ωB97M-V/SMD//B3LYP-D4 with 12 explicit outer waters run on aqueous-phase [Fe(C2H3N3)2(H2O)4]3+, octahedral, sextet, ligand bound by 2 ring N, protonated at ring N ×2; ligand, in any protonation state: 1,2,4-triazole finished: total intrinsic atomic orbital (IAO) charge on the outer waters = 0.71 e
B2GP-PLYP-D3(BJ)//ωB97X-D3(BJ) run on the gas-phase dissociative electron attachment e⁻ + Si(nPr)Cl3 → SiCl3 + nPr⁻ (remark: not checked against measurements) finished: Eth (thermochemical, 0 K) = 3.97 eV
DD-PBE0 on HSE06 geometries run on β-Ga2O3 in C2/m, no. 12, carbon in an interstitial position, charge +3, spin 1/2, about Cs symmetry, nucleus: Ga with 4 O at 1.79 to 1.97 Å, 2.4 Å from the atom with the most spin, mean of 2 alike (remark: this charge is never the stable one; the isotropic part lacks core polarization) finished: isotropic hf interaction constant a of ⁶⁹Ga = -47.2 MHz, ⁶⁹Ga anisotropic hyperfine parameter b (A∥ = a + 2b) = 3.89 MHz
optB88-vdW//rev-vdW-DF2 run on surface reaction Al(CH3CH(CH2)CH3)3F(ads) → Al(CH3CH(CH2)CH3)3(ads) + F(ads) on RhAl(110) with mixed Al/Rh termination (remark: this method puts whole depositions too far uphill) finished: reaction energy relative to isolated adsorbed species, without coadsorbate interactions = 0.73 eV
harmonic transition-state theory on r²SCAN+rVV10//rev-vdW-DF2 run on splitting of surface-bound RuO(acac) into RuO* and acac* at Ru(10-11), acac: acetylacetonate (remark: the same calculation in rev-vdW-DF2 missed its lab check on barriers; DFT didn't follow the whole path) finished: base-10 logarithm of the forward reaction rate constant in s⁻¹ at 200 °C = 1.2, base-10 logarithm of the forward reaction rate constant in s⁻¹ at 300 °C = 3.5, base-10 logarithm of the forward reaction rate constant in s⁻¹ at 400 °C = 5.1, common logarithm of the rate constant of the back reaction in s⁻¹ per site, at 300 °C and unit coverages = 1.7
CCSD(T)//ωB97X-D3(BJ) run on dissociative electron ionisation of an isolated WOCl3 molecule into WOCl2⁺, atomic chlorine and 2 outgoing electrons (remark: not checked against measurements; some of this molecule's thresholds have a large triples correction) finished: Eth (thermochemical, 0 K) = 12.41 eV
harmonic transition-state theory on optB88-vdW//rev-vdW-DF2 run on elementary step CH2CO* + * → CH2* + CO* on Pt(111) (remark: the same calculation in rev-vdW-DF2 missed its lab check on barriers) finished: base-10 logarithm of the forward reaction rate constant in s⁻¹ at 200 °C = 3.6, base-10 logarithm of the forward reaction rate constant in s⁻¹ at 300 °C = 5.4, base-10 logarithm of the forward reaction rate constant in s⁻¹ at 400 °C = 6.7, common logarithm of the rate constant of the back reaction in s⁻¹ per site, at 300 °C and unit coverages = 1.6, log10 of the reaction probability per gas-surface collision at 300 °C = 0.0
transition-state theory on rev-vdW-DF2//r²SCAN+rVV10 run on a-Si3N4 with 4.3 NH2/nm² and 4.3 NH/nm², reaction N-H* + Hf(OiPr)4 → N-Hf(OiPr)3* + iPrOH (Hf(OiPr)4 = tetraisopropoxohafnium) at a full inhibitor layer of acetic acid (bound by AcOH + NH2* → C2H3O2* + NH3; 4.3 per nm²), less one molecule per cell,, 1.16 nm² slab cell, gas phase at 10 Pa (remark: not checked against measurements; crowded by its periodic images; its edge-sharing tetrahedra may be unusually reactive; one patch of a glass that a learned potential made; the slab has a lower form; with estimated vibrations) finished: Arrhenius activation energy at 250 °C, relative to the adsorbed state = 1.17 eV, log10 of the surface reaction rate constant relative to the adsorbed state, k in s⁻¹, T = 250 °C = 1.8
PBE0-D3(BJ) run on the gas-phase reaction WF5(NiPr2) → WF5 + NiPr2 finished: length of the W-N bond to the dissociating ligand before dissociation = 1.920 Å, total Wiberg-Mayer bond index to the leaving ligand = 1.14, relaxed stretching force constant of the bond being broken = 420 N/m, q_Bader(leaving ligand) in the reactant = -0.19 e, non-ZPE-corrected dissociation energy to fragments in their unrelaxed geometries = 434 kJ mol⁻¹
r²SCAN ΔSCF run on alpha-Al2O3 in R-3c, no. 167, aluminum vacancy complexed with gallium replacing aluminum, charge -3, atom: Ga with 6 O at 1.80 to 2.18 Å, part of the defect (remark: such values missed their lab check, which had only other elements) finished: ΔEB(Ga 2p) relative to Ga_Al (q = 0) = -1.12 eV, Ga 2p initial-state CLS vs. Ga_Al (q = 0) = -1.14 eV, final-state contribution to the Ga 2p core-level shift relative to Ga on the Al site in charge state 0 = 0.02 eV
HSE06 on r²SCAN geometries run on amorphous In-Ga-Zn oxide (In:Ga:Zn = 1:1:2), O atom (neighbours Zn at 1.83 Å (which has 3 O), Ga at 1.85 Å (4 O), Zn at 1.95 Å (5 O); 3.5 Å from the defect) at an O vacancy holding one H (charge +1; as H on metal; the missing O was bonded to 1 Ga and 2 Zn; nearest metals Ga at 1.8 Å, Zn at 2.0 Å, Zn at 2.5 Å, Zn at 3.5 Å and Zn at 3.7 Å) (remark: such values missed their lab check; a learned potential made the glass) finished: C_Q(¹⁷O) = 4.70 MHz, electric field gradient asymmetry parameter = 0.60
r²SCAN+rVV10 run on a 5-atom Sb cluster on bare GaN(10-10), lowest heaped or upright form finished: smallest Sb-Sb separation within the cluster = 2.84 Å, d_min to surface N = 2.12 Å, Bader charge transfer from the cluster to the support (positive when the cluster loses electrons) = 1.01 e, Hirshfeld net spin population N↑ − N↓ of the cluster = 0.9 μ_B, E_adh (vs. isolated cluster at its as-adsorbed geometry, positive if bound) = 8.12 eV
RPBE//rev-vdW-DF2 run on reaction Pt(MeCp)* + H* → Pt* + MeCpH* on Si-terminated PtSi(011) (axes b < a < c), MeCpH: 1-methylcyclopentadiene (remark: this method puts whole depositions too far uphill) finished: reaction energy relative to isolated adsorbed species, without coadsorbate interactions = 0.26 eV
ωB97M-V//PBE0-D3(BJ) run on gas-phase reaction RhCp(CO)(py) → RhCp(CO) + pyridine, py: pyridine (remark: not checked against measurements; a ground state's spin is unsure) finished: BDE at 298 K = 141.2 kJ mol⁻¹, reaction free energy at 298 K and 1 bar = 91 kJ mol⁻¹, reaction free energy at 500 K and 1 bar = 54 kJ mol⁻¹, reaction free energy at 700 K and 1 bar = 18 kJ mol⁻¹
PBE0-D3(BJ)//ωB97X-D3(BJ) run on gas-phase reaction Hf(MeCp)2(CH3)2 + HOSiH2OSiH2OH → Hf(OSiH2OSiH2OH)(MeCp)2(CH3) + CH4, second reactant: a molecular model of a pair of neighbouring silanols; surface modeled: silica (remark: not checked against measurements) finished: heat of reaction ΔH at 298 K = -207.6 kJ mol⁻¹
RPBE//rev-vdW-DF2 run on an adlayer of Al(CH3) on W(110), 1.14 nm² cell (remark: not checked against measurements) finished: ΔEf per adsorbate at 0.9 nm^-2 vs. Al(s), CH4(g), H2(g), mean = -0.53 eV, ΔEf per adsorbate at 5.3 nm^-2 vs. Al(s), CH4(g), H2(g), mean = -0.61 eV, ΔEf per adsorbate at 7.0 nm^-2 vs. Al(s), CH4(g), H2(g), mean = -0.55 eV, ΔEf per adsorbate at 8.8 nm^-2 vs. Al(s), CH4(g), H2(g), mean = -0.41 eV, ΔEf per adsorbate at 10.5 nm^-2 vs. Al(s), CH4(g), H2(g), mean = -0.13 eV
RPBE-D3//r²SCAN+rVV10 run on CO/GaAs(110), clean surface, intact molecule, surface coverage 0.74 nm^-2 (remark: the same calculation in r2SCAN+rVV10 missed its lab check) finished: adsorption energy (negative if bound) = -0.32 eV
transition-state theory on r²SCAN-D4//PBE0-D3(BJ) run on gas-phase reaction SiMe3(NC4H8) + HF → SiMe2F(NC4H8) + CH4, NC4H8: pyrrolidino (remark: not checked against measurements; the barrier from the reactants' complex may be much higher) finished: log10 of the pseudo-first-order rate constant in s⁻¹ at 100 Pa of co-reactant and 200 °C = -10.2, log10 of the pseudo-first-order rate constant in s⁻¹ at 100 Pa of co-reactant and 300 °C = -8.1, log10 of the pseudo-first-order rate constant in s⁻¹ at 100 Pa of co-reactant and 400 °C = -6.6
rev-vdW-DF2//r²SCAN+rVV10 run on non-crystalline TiO2 with 4.1 surface OH groups per square nanometer, acetylacetone (enol) adsorbed, surface cell area 1.46 nm² (remark: not checked against measurements; one patch of a glass that a learned potential made) finished: adsorption energy for molecular (undissociated) adsorption, negative if favorable = -0.96 eV
DD-PBE0 on HSE06 geometries run on monoclinic HfO2 in P2_1/c, no. 14, hydrogen in an interstitial position complexed with fluorine replacing oxygen, charge -1, spin 1/2, on the O site with 3 Hf at a mean 2.08 Å, about C1 symmetry, nucleus: F with 1 H at 2.14 Å and 3 Hf at 2.18 to 2.27 Å, part of the defect, 2.19 Å from the atom with the most spin (remark: this charge is never the stable one) finished: a_iso(¹⁹F) = 13.5 MHz, ¹⁹F axial hyperfine parameter (A∥ − a_iso)/2 = 4.93 MHz, net unpaired spin inside the atomic Voronoi polyhedron = 0.007 electrons
ωB97X-D3(BJ) run on gaseous AsO2I, name: iododioxoarsenic finished: ZPE = 0.190 eV
r²SCAN + T-matrix and Boltzmann transport run on ZnInGaO4 in R3m, B on Ga's site, ordered model, neutral, 1e20 defects/cm³ (remark: this method missed its lab check; the real, disordered material conducts heat much less well) finished: mean phonon-defect scattering rate τ⁻¹ at a frequency of 0.5 THz = 0.024 ns⁻¹, mean phonon-defect scattering rate τ⁻¹ at a frequency of 1 THz = 0.30 ns⁻¹, mean phonon-defect scattering rate τ⁻¹ at a frequency of 1.5 THz = 1.7 ns⁻¹, mean phonon-defect scattering rate τ⁻¹ at a frequency of 2 THz = 8.2 ns⁻¹, mean phonon-defect scattering rate τ⁻¹ at a frequency of 3 THz = 59 ns⁻¹, mean phonon-defect scattering rate τ⁻¹ at a frequency of 4 THz = 76 ns⁻¹
PBEsol + dilute-defect thermodynamics run on Re2Al in I4/mmm, no. 139, aluminum vacancy (remark: the same calculation in r2SCAN missed its lab check on diffusion in compounds) finished: effective formation energy at 300 °C in the stoichiometric crystal = 2.97 eV, effective defect formation energy E_f,eff from the local Arrhenius slope of concentration at 300 °C, off-stoichiometric with 0.2 at.% excess Al = 3.91 eV, effective defect formation energy E_f,eff from the local Arrhenius slope of concentration at 300 °C, off-stoichiometric with 0.2 at.% excess Re = 2.03 eV
harmonic transition-state theory on RPBE//rev-vdW-DF2 run on reaction Ir(C2H4)2(Cp)* + H* → Ir(C2H4)2* + CpH* on Si-terminated IrSi(011) (axes b < a < c) (remark: an adsorbed state has a lower form, perhaps behind a barrier; the path may rise further; only an estimate, as no saddle converged) finished: 200 °C forward rate constant per site at unit coverages, log10(k/s⁻¹) = 0.0, 300 °C forward rate constant per site at unit coverages, log10(k/s⁻¹) = 2.5, 400 °C forward rate constant per site at unit coverages, log10(k/s⁻¹) = 4.2